Pt on Si's site in 3C-SiC in F-43m (3C polytype, charge 0, spin 1, about Cs symmetry, nucleus: Pt with 4 C at 2.04 to 2.05 Å, part of the defect and with the most spin) was studied in HSE (remark: transition-metal guests' couplings missed their lab check; the ground state is unsure; much of the isotropic part may be the PAW potential's error; the orbital term is left out, and may be large), where its isotropic hyperfine interaction a_iso with platinum-195 equals -538 MHz.
A Ga atom (bonded to 4 O; 1.89 Å from the defect) at an O vacancy (charge +2; the missing O was bonded to 3 Ga; nearest metals Ga at 1.8 Å, Ga at 1.9 Å, Ga at 3.3 Å, Ga at 3.5 Å and Ga at 3.6 Å) in amorphous InGaO_x (In/Ga = 1/5) was studied in LAK on r2SCAN geometries (remark: such values missed their lab check; a learned potential made the glass; includes a lasting rearrangement of the glass), where its ⁷¹Ga C_Q equals -17.9 MHz.
a vacant oxygen site near the boundary between amorphous SiO₂ and the (2̄01) face of β-phase Ga₂O₃ (2.9 Å into the β-Ga2O3 from interface 1, total charge 0, reaction: the O vacancy + H2 → 2 H on its cations) was studied in HSE (remark: one path at one site in one model; not checked against measurements), where its Ea,fwd equals 0.46 eV, its energy of the transition state relative to the final state equals 1.49 eV and its reaction energy equals -1.03 eV.
A Cu atom occupying a Ti lattice site in rutile TiO₂ (q = -3) was studied in r²SCAN (remark: such values missed their lab check), where its ΔEB(O 1s) relative to the perfect crystal (initial state, mean of 2 atoms 2.0 Å from the defect centre) equals 0.15 eV, its ΔEB(O 1s) relative to the perfect crystal (initial state, mean of 4 atoms 2.1 Å from the defect centre) equals -0.12 eV and its ΔEB(O 1s) relative to the perfect crystal (initial state, mean of 4 atoms 3.5 Å from the defect centre) equals 0.01 eV.
NH2 adsorbed on fluorinated bixbyite In2O3(111), with 3.4 bridging F per nm² (coverage 0.56 per nm², intact) was studied in HSE06-D3//r2SCAN+rVV10 (remark: not checked against measurements), where its E_ads (negative for stable adsorption) equals -1.06 eV.
Al on Hf's site next to Zr on Hf's site in monoclinic HfO2 in P21/c (charge 0, spin 1/2, about C1 symmetry, nucleus: Hf with 7 O at 2.04 to 2.29 Å, 2.29 Å from the atom with the most spin) was studied in PBEsol on HSE06 geometries (remark: a lower, rearranged state exists; the isotropic part lacks core polarization), where its isotropic component of the ¹⁷⁷Hf hyperfine tensor equals -12.3 MHz and its axial part (A∥ − A_iso)/2 of the ¹⁷⁷Hf hyperfine tensor equals -0.48 MHz.
The band of the antisymmetric N-C stretch of CH3 bonded to N (mixed with the rock of CH3 bonded to N; one mode per cell) at the reacting site after the step SiMe3(NMe2) → SiMe3* + NMe2* on Ag(111) (clean) (in-plane cell area of 1.2 nm²) was studied in r2SCAN+rVV10 (remark: such values missed their lab check in r2SCAN+rVV10; the product may have lower forms), where its harmonic vibrational frequency equals 1143 1/cm.
Within HSE, one Pt adatom on unsupported pentagonal single-layer PdSe₂ (remark: the same atoms are lower as another defect; such sites, shapes and spins missed their lab check) is found to have an overall spin moment when the charge is +1 of 1 μB, a d_min(Pt–Se) in charge state +1 of 2.31 Å, a Bader (QTAIM) charge of the Pt atom, q = +1 of 0.01 e, an overall spin moment when the charge is 0 of 0.0 μB, a d_min(Pt–Se) in charge state 0 of 2.33 Å and a Bader (QTAIM) charge of the Pt atom, q = 0 of -0.01 e.